Formula; Space group; Case; experiment; Theory; Remark; Formation enthalpy [eV/atom]
orthorhombic Li3PSeS3; Aem2; -; -; LDA; doubtful: it includes the strain energy of another functional's geometry; -0.98
hexagonal RbC8; P6/mmm; -; RbC8 (Fddd): formation enthalpy = -11.6 kcal/mol (298 K); r2SCAN+D4; doubtful: it includes the strain energy of another functional's geometry; -0.11
YScInN3; Imm2; -; -; revTPSS; doubtful: it includes the strain energy of another functional's geometry; -1.16
CdSnN2; P-4m2; -; -; PET-OMat-S (machine-learned potential); -; 0.21
cubic PbZrO3; Pm-3m; started as Pm-3m; -; SevenNet-0 (machine-learned potential); -; -2.41
corundum-type Mg4Ta2O9; -; -; -; r2SCAN; doubtful: it includes the strain energy of another functional's geometry; -3.14
monoclinic PtPd3Ge4; Pm; -; -; PBEsol; -; -0.52
rhombohedral ScInO3; R-3c; -; -; SevenNet-0 (machine-learned potential); -; -2.46
monoclinic Cu7VAs4; C2/c; -; -; PBE; -; -0.03
PbSi4C3Ge2; P3m1; -; -; optB86b-vdW; doubtful: it includes the strain energy of another functional's geometry; 0.13
rhombohedral TaMoCN; R3m; -; -; LAK; -; -0.50
In2Ga3Al3N8; Pm; Pm order with 53% unlike pairs; -; PET-OMat-S (machine-learned potential); -; -0.66